According to r2SCAN+rVV10, InGa4N5 (space group Cm) (at 3 GPa) has a CBM effective mass of 0.14 m_0.